formula & symmetry & system & method & remark & result \\
\hline
IrCuZn6 & Pmm2 & - & r²SCAN & - & cell volume per atom 13.4 Å³/atom \\
TiIrCoCu & F$\bar{4}$3m & cell parameters taken from TiIrCoAl & WC & - & magnetization M 0.15 Bohr magnetons per atom \\
Ge3SiC4 & P-6m2 & +1% uniaxial strain along [11-20] & HSE06 & - & computed E$_g$^dir 2.254 eV \\
Ba$_3$Pd$_2$P$_4$ & C2/m & - & PET-OMat-S (machine-learned potential) & without LO-TO splitting & highest-frequency Γ mode without LO–TO splitting 341 cm⁻¹ \\
Ti$_2$FePtCo$_2$Al$_2$ & P$\bar{4}$m2 & - & SevenNet-l3i5 (machine-learned potential) & - & wavenumber of the lowest-lying optical phonon at the Brillouin zone centre (negative if imaginary) 79.13 cm⁻¹ \\
MgTaPt2 & Fm-3m & - & PBEsol & - & computed band-gap energy 0.00 eV \\
RuCuP & F-43m & on the lattice of RuPtP & PET-OMat-S (machine-learned potential) & - & isotropic aggregate V$_P$ 5.087 km/s; S-wave velocity of the polycrystalline material 2.570 km/s; elastic-constant Debye temperature T$_D$ 350.4 K \\
Ru$_3$Ni$_5$ & Cmmm & - & SevenNet-l3i5 (machine-learned potential) & - & compression modulus 252 GPa \\
RbAlAsH & P6$_3$mc & - & HSE06 & - & computed E$_g$^dir 2.947 eV; Hill-averaged shear modulus G$_H$ 24.28 GPa; E$_{Hill}$ 59.58 GPa; C$_{11}$ 82.33 GPa; C$_{12}$ 29.04 GPa; C$_{13}$ 15.85 GPa \\
MnRu$_2$PtNi$_4$ & P4/mmm & - & LDA & - & C$_{13}$ 223.0 GPa; C$_{33}$ 356.9 GPa; C$_{44}$ 173.2 GPa; largest on-site spin moment 2.050 μB; MCA energy (positive for easy-axis anisotropy) 0.074 meV per atom; magnetocrystalline anisotropy constant K (K > 0 for an easy axis) 1.024 MJ/m³ \\
Zr$_3$TiO$_8$ & P$\bar{4}$3m & at 2.5 GPa & GW (G₀W₀@PBEsol) & - & computed E$_g$^dir 5.427 eV \\
HfWTi$_2$Si$_4$ & Pmm2 & at 6 GPa & HSE06 & - & computed band-gap energy 0.00 eV \\